First-principles data

At the DFT-r2SCAN level, CuZr<sub>2</sub>O<sub>5</sub> in P-1 shows a largest atomic moment of 0.60 μB, a magnetisation of 0.00 T and a lead of parallel spins over the best other order of -64 meV per magnetic atom.